Calculated properties

- MgZn2As2 in P-3m1: r²SCAN harmonic mean of the directional hole effective masses 0.229 m0
- ordered Cs0.5Rb2.5CO3F in Pm: HSE (remark: doubtful) harmonic mean of the directional hole effective masses 5.471 m0
- ordered Cs0.5Rb0.5CdP in P4mm: mTASK harmonic mean of the directional hole effective masses 0.607 m0
- BaIn2SnO6 in R3: v2-sregTM harmonic mean of the directional hole effective masses 2.445 m0
- Cd5ZnSe2Te4 in P3m1: r2SCAN+SOC harmonic mean of the directional hole effective masses 0.193 m0
- titanium orthosilicate in I-4m2: r²SCAN (remark: doubtful) harmonic mean of the directional hole effective masses 3.558 m0
- CdSiGeO5 in C2/c: GGA-PBEsol harmonic mean of the directional hole effective masses 2.460 m0
- Zr2TiS3H3I3 in Cm: rVV10 harmonic mean of the directional hole effective masses 1.341 m0, G_VRH 24.05 GPa, Hill Young's modulus EH 61.35 GPa, Poisson's ratio (Hill) 0.276
- Li2MgPbSe3S in P1: r²SCAN harmonic mean of the directional hole effective masses 0.576 m0
- Sn3PbO8 in Pm: r²SCAN harmonic mean of the directional hole effective masses 1.934 m0, max. Γ phonon freq. (computed cell) 640.9 1/cm, energy of mixing ΔE_mix (reference states: PbO2 and SnO2, both in space group Pnma) 11.37 meV per atom
- InAl2P2Sb in I-4m2: r²SCAN harmonic mean of the directional hole effective masses 0.243 m0
- AgGaGeSe4 in I-4: r²SCAN harmonic mean of the directional hole effective masses 1.186 m0
- ordered Sc2Mo0.5W0.5N4 in F222: r2SCAN+SOC harmonic mean of the directional hole effective masses 0.936 m0, energy of mixing ΔE_mix (reference states: Sc2WN4 and Sc2MoN4, both in space group Fddd) 0.094 meV per atom
- TiIrCdAl in F-43m: r2SCAN+D3(BJ)-ATM harmonic mean of the directional hole effective masses 0.700 m0
- Rb3OI in Pm-3m: revTPSS harmonic mean of the directional hole effective masses 1.121 m0
- SrCaNI in P-3m1: mTASK (remark: doubtful) harmonic mean of the directional hole effective masses 5.529 m0
- MgCdZn2Se2S2 in C2: GGA-PBEsol harmonic mean of the directional hole effective masses 0.360 m0, G_VRH 22.19 GPa, Hill Young's modulus EH 59.47 GPa, max. Γ phonon freq. (computed cell) 352.5 1/cm, energy of mixing ΔE_mix (reference states: MgCdZn2Se4 and MgCdZn2S4, both in space group I-42m) 3.867 meV per atom, Poisson's ratio (Hill) 0.340
- CaCdAsH in P63mc: LDA harmonic mean of the directional hole effective masses 0.371 m0
- ordered BaS0.75Se0.25 in Pm-3m: WC harmonic mean of the directional hole effective masses 0.528 m0
- MgGeTeO6 in P312: AK13 (remark: doubtful) harmonic mean of the directional hole effective masses 3.572 m0
- ordered LiTlS0.5TeSe0.5 in C2: GGA-PBEsol harmonic mean of the directional hole effective masses 0.266 m0, G_VRH 11.59 GPa, Hill Young's modulus EH 30.65 GPa, max. Γ phonon freq. (computed cell) 374.5 1/cm, energy of mixing ΔE_mix (reference states: Li2Tl2STe3 and Li2Tl2SSe3, both in space group C2) 3.193 meV per atom, Poisson's ratio (Hill) 0.323
- Sr2ScSbO6 in Fm-3m: vdW-DF3-opt1 harmonic mean of the directional hole effective masses 1.146 m0, G_VRH 98.74 GPa, Hill Young's modulus EH 244.6 GPa, second-order elastic constant C11 310.5 GPa, second-order elastic constant C12 78.83 GPa, second-order elastic constant C44 88.74 GPa
- sodium indium tungstate in P-3m1: HLE17 (remark: doubtful) harmonic mean of the directional hole effective masses 3.691 m0
- Ge6Se2Te3S in C2: TASK (remark: doubtful) harmonic mean of the directional hole effective masses 0.060 m0